| compound | symmetry | functional | mean electron mass [electron masses] |
|---|---|---|---|
| BeIBr | Ima2, #46 | r²SCAN+rVV10 | 0.71 |
| Na4TlF5 | C2/m, #12 | r2SCAN | 0.63 |
| Cd2Sn3O8 | C2/m, #12 | r2SCAN | 0.25 |
| K3Bi2NpS6 | C2/m | r²SCAN+rVV10 | 0.85 |
| β-La2WO6 | P212121 | r2SCAN | 12.00 |
| BiNi2SbO6 | R3, #146 | r²SCAN+U | 3.60 |
| MgPdF6 | P-31c | r2SCAN | 3.70 |
| C14H10F2N2O2 | P2_1/c, #14 | r²SCAN+rVV10 | 1.60 |
| Sr2NiF6 | P42/mnm | r²SCAN+U | 26.00 |
| C5H8O7P2S2 | C2/c, #15 | r²SCAN+rVV10 | 11.00 |
| Sr2Mn(BO3)2 | R-3m, #166 | r²SCAN+U | 0.51 |
| K2Na2P2S6 | C2/m, #12 | r²SCAN+rVV10 | 1.00 |
| BaAs | C2/m, #12 | r²SCAN+rVV10 | 0.69 |
| BaAg2SnSe2S2 | C2, #5 | r²SCAN+rVV10 | 0.30 |
| Tb3Au3Sb4 | I-43d, #220 | r2SCAN | 0.29 |
| Li4MoBr6F | F-43m, #216 | r²SCAN+U+rVV10 | 0.80 |
| Sr3PrRhO6 | R-3c | r2SCAN | 3.40 |
| (NH4)2OsBr6 | I4/mmm, #139 | r²SCAN+rVV10 | 4.80 |
| Ag2Mn3Cl8 | R-3m, #166 | r²SCAN+U | 0.41 |
| Rb2CuAuF8 | Immm, #71 | r2SCAN | 4.20 |
| TlPb2LaBr8 | P2/m, #10 | r²SCAN+rVV10 | 0.90 |
| CaGa2SiN4 | I-42m, #121 | r2SCAN | 0.25 |
| RbLiPuBr5 | C2/c, #15 | r²SCAN+rVV10 | 25.00 |
| TlBaTeBr | R-3m, #166 | r²SCAN+rVV10 | 1.00 |